Formula & System & Method & Electron work function [eV] \\
\hline
HfPd₂In & (110)-oriented slab, thickness t ≈ 10 Å & DFT (r2SCAN) & 4.2 \\